CaMgSb (100) [I4/mmm], 4.4 Å film
functional: HSE06
electron affinity: 3.06 eV